Computed values

crystal, symmetry, method, reflectance trough wavelength [nm], reflectivity at the bottom of the spectral dip [%]
Sc2MgRh, "Fm-3m, cubic", r2SCAN, 560, 36
InSn4Te5, R-3m, r²SCAN+rVV10, 480, 63
Ba2PtIn, "Amm2, orthorhombic", r2SCAN, 440, 38
CaNi2Al2, "P4/nmm, tetragonal", r2SCAN, 670, 63
Ba2PtBiN, "P4/mmm, tetragonal", r²SCAN+rVV10, 480, 35
Y2Zn2Si3, "Cmcm, orthorhombic", r2SCAN, 410, 52
La2Pt5Ga4, "Fmmm, orthorhombic", r2SCAN, 390, 36
YZr3N4, "Cmmm, orthorhombic", r2SCAN, 420, 7
CaIn2As, Amm2, r²SCAN+rVV10, 620, 48
Ti2NiIr9, "P4/mmm, tetragonal", r2SCAN, 610, 62
LaCuZnSi2, "I-4m2, tetragonal", r2SCAN, 740, 50
Ca2Mg6Ge3, "P-62m, hexagonal", r2SCAN, 660, 46